- PbSiC2 in I-42d, No. 122, same cell size and shape as SnSiC2: DFT-PBE elastic constant C33 291.1 GPa, elastic constant C44 159.1 GPa, Poisson's ratio (Hill average) 0.246, longitudinal speed of sound in a polycrystal 6.489 km/s, transverse speed of sound in a polycrystal 3.767 km/s, elastic Debye temperature 527.8 K